First-principles data

Q: What does r²SCAN give for Sc2IrGa6 [Cmmm, no. 65]?
A: The lightness (L*) is 77, the redness (a*) is 1, the colour coordinate b* is 4 and the C* (CIELAB color) is 4.

Task: estimate the r²SCAN result for Rh3Al [I4/mmm].
Answer: lightness (L*) 84, redness (a*) 3, colour coordinate b* 1 and C* (CIELAB color) 3